## alpha-cristobalite SiO2 (101) surface bearing 4.9 F per square nanometre, ligand transfer F* + BCl3 → Cl* + BFCl2, which hands Cl to a top Si atom (originally bonded to 3 O and 1 F), 1.63 nm² surface cell
HSE06-D3(BJ)//r2SCAN+rVV10 results
remark: not checked against measurements
adsorption energy before reaction (negative if bound): -0.36 eV
reaction energy (from the separated reactants to the separated products): -0.12 eV
reaction energy (from the separated reactants to the adsorbed products, before desorption): -0.45 eV
desorption energy of the gaseous product: 0.32 eV

## H-terminated Si(001)-(2×1) under −1.5% in-plane strain, reaction Ge2H6(g) + H* → GeH3* + GeH4(g) (exchange with a surface group; the molecule's Ge atom gives one of its own H atoms to the leaving group, and takes the surface's) at a surface Si atom, 2.29 nm² surface cell
r2SCAN+rVV10 results
remark: not checked against measurements
adsorption energy before reaction (negative if bound): -0.32 eV
reaction energy (from the separated reactants to the separated products): -0.14 eV
reaction energy (from the separated reactants to the adsorbed products, before desorption): -0.29 eV
desorption energy of the gaseous product: 0.15 eV